Within HSE06 hybrid DFT, F on N's site next to a vacancy of Ga in wurtzite GaN (P63mc) (charge +2, spin 3/2, about Cs symmetry, nucleus: Ga with 4 N at 1.93 to 1.94 Å, 1.93 Å from the atom with the most spin) (remark: a state with opposed spins is lower; the ground state is unsure) is found to have a ⁶⁹Ga nuclear quadrupole coupling eQV_zz/h of 7.70 MHz, a quadrupole asymmetry parameter of 0.83, a net spin within the atom's Voronoi cell of -0.004 electrons, a PAW-sphere s spin population of the atom of -0.006 electrons, a spin-up minus spin-down p occupation in the atom's PAW sphere of -0.011 electrons and a d contribution to the site's PAW-sphere spin magnetisation of 0.010 electrons.
A vacancy of Ga in β-Ga2O3 (C2/m) (charge +1, spin 1, on the Ga site with 4 O at a mean 1.84 Å, about C1 symmetry, nucleus: Ga with 5 O at 1.88 to 2.05 Å, part of the defect, 3.5 Å from the atom with the most spin) was studied in DD-PBE0 on HSE06 geometries (remark: a lower, rearranged state exists; the state is in doubt), where its ⁶⁹Ga nuclear quadrupole coupling eQV_zz/h equals -26.1 MHz and its net spin within the atom's Voronoi cell equals -0.002 electrons.